DFT results

Task: estimate the PBEsol+DMFT result for D019 WCo$_{3}$ (-3% uniaxial deformation along [0001], cell otherwise fixed).
Answer: maximum PM-phase persistent d-shell moment 0.203 μ_B, maximum instantaneous local moment of a d shell 1.447 μ_B and ratio of the quasiparticle effective mass to the band mass 1.476

Task: estimate the PBEsol+DMFT result for TiTaGaC in P-3m1.
Answer: maximum PM-phase persistent d-shell moment 0.072 μ_B, maximum instantaneous local moment of a d shell 1.555 μ_B and ratio of the quasiparticle effective mass to the band mass 1.043

Task: estimate the PBEsol+DMFT result for NiAu2Si in I4/mmm.
Answer: maximum PM-phase persistent d-shell moment 0.138 μ_B, maximum instantaneous local moment of a d shell 0.972 μ_B and ratio of the quasiparticle effective mass to the band mass 1.356

Q: What does PBEsol+DMFT give for Ta$_{2}$VCo$_{3}$ in R-3m?
A: The maximum PM-phase persistent d-shell moment is 0.161 μ_B, the maximum instantaneous local moment of a d shell is 1.828 μ_B and the ratio of the quasiparticle effective mass to the band mass is 1.215.

Q: What does PBEsol+DMFT give for Sn$_{3}$NbGa$_{2}$N$_{2}$ in P3m1?
A: The maximum PM-phase persistent d-shell moment is 0.059 μ_B, the maximum instantaneous local moment of a d shell is 1.627 μ_B and the ratio of the quasiparticle effective mass to the band mass is 1.036.

Q: What does PBEsol+DMFT give for ScRh$_{2}$Si$_{2}$ in I4/mmm?
A: The maximum PM-phase persistent d-shell moment is 0.038 μ_B, the maximum instantaneous local moment of a d shell is 1.164 μ_B and the ratio of the quasiparticle effective mass to the band mass is 1.035.

Task: estimate the PBEsol+DMFT result for ZnBi$_{2}$TiO$_{6}$ in R3.
Answer: maximum PM-phase persistent d-shell moment 0.030 μ_B and maximum instantaneous local moment of a d shell 1.180 μ_B

Task: estimate the PBEsol+DMFT result for Ru$_{3}$Sb in P6$_{3}$/mmc.
Answer: maximum PM-phase persistent d-shell moment 0.270 μ_B, maximum instantaneous local moment of a d shell 1.550 μ_B and ratio of the quasiparticle effective mass to the band mass 1.336

Task: estimate the PBEsol+DMFT result for Mg$_{4}$Mn$_{4}$Si$_{3}$Ge in I4mm (+1.5% uniaxial strain parallel to [110]) (remark: not the ground state; doubtful: the result may owe much to the strain of another method's geometry).
Answer: maximum PM-phase persistent d-shell moment 2.495 μ_B and maximum instantaneous local moment of a d shell 2.944 μ_B

Q: What does PBEsol+DMFT give for HfFe2Pd9 in P-3m1 (remark: not the ground state)?
A: The maximum PM-phase persistent d-shell moment is 3.013 μ_B and the maximum instantaneous local moment of a d shell is 3.118 μ_B.

Task: estimate the PBEsol+DMFT result for MgRuO4 in Pnc2 (-0.8% biaxial strain in the (001) plane).
Answer: maximum PM-phase persistent d-shell moment 0.430 μ_B, maximum instantaneous local moment of a d shell 1.731 μ_B and ratio of the quasiparticle effective mass to the band mass 1.302

Task: estimate the PBEsol+DMFT result for Ti$_{3}$Mn$_{2}$Fe in P4/mmm ((001) biaxial strain, ε = +3%).
Answer: maximum PM-phase persistent d-shell moment 0.526 μ_B, maximum instantaneous local moment of a d shell 1.990 μ_B and ratio of the quasiparticle effective mass to the band mass 1.473

Q: What does PBEsol+DMFT give for ScZnNiIn in F-43m?
A: The maximum PM-phase persistent d-shell moment is 0.075 μ_B, the maximum instantaneous local moment of a d shell is 0.961 μ_B and the ratio of the quasiparticle effective mass to the band mass is 1.159.

Task: estimate the PBEsol+DMFT result for wolframite-type NiMoO$_{4}$ ((010) biaxial strain, ε = +2%) (remark: not the ground state).
Answer: maximum PM-phase persistent d-shell moment 1.844 μ_B and maximum instantaneous local moment of a d shell 1.893 μ_B

Q: What does PBEsol+DMFT give for W$_{2}$TiB$_{2}$ in P4/mbm?
A: The maximum PM-phase persistent d-shell moment is 0.054 μ_B, the maximum instantaneous local moment of a d shell is 1.552 μ_B and the ratio of the quasiparticle effective mass to the band mass is 1.045.

Task: estimate the PBEsol+DMFT result for Ti$_{3}$O in R-3c.
Answer: maximum PM-phase persistent d-shell moment 0.108 μ_B, maximum instantaneous local moment of a d shell 1.623 μ_B and ratio of the quasiparticle effective mass to the band mass 1.243